Compound & Space group & System & Method & Remark & Binding energy of the complex (positive if association is favoured) [eV] \\
\hline
elemental ruthenium & P6$_{3}$/mmc & substitutional Ti-P pair (both on Ru sites), 96-site cell, d$_{pair}$ = 2.78 Å, site-to-site distance 2.65 Å, 2 host neighbors in common & r2SCAN & this method missed its lab check on indium's pairs in Cu and Ag; the interaction reaches far, so further shells and periodic images may matter & 0.224 \\